Simulation summary

HSE06 on r²SCAN+rVV10 geometries predicts that tetragonal (P42/nmc) ZrO$_{2}$ doped with 12.5 at.% Ti (cation basis) (clamped to the polar phase's (001) plane at -2% biaxial strain, in its own lowest orientation, one quasi-random Zr28Ti4O64 cell) (remark: the same calculation in r2SCAN+rVV10 missed its lab check) has an energy above the polar Pca2_1 film of 6.9 meV per formula unit.
r²SCAN+rVV10 predicts that tetragonal (P42/nmc) HfO$_{2}$ doped with 12.5 at.% Ti (cation basis) (clamped to the polar phase's (001) plane at -2% biaxial strain, in its own lowest orientation, one quasi-random Hf28Ti4O64 cell) (remark: this method missed its lab check; the tetragonal cell is distorted, and is tetragonal only on average) has an energy above the polar Pca2_1 film of 24.6 meV per formula unit.